According to PET-MAD-S 1.6 (machine-learned potential), Sc8TaSbS4 (Amm2) (remark: doubtful: the cell and its end members may not have kept one structure) has a formation energy referenced to the Cmcm phases of Sc₄SbS₂ and Sc₄TaS₂ of -29.59 meV/atom.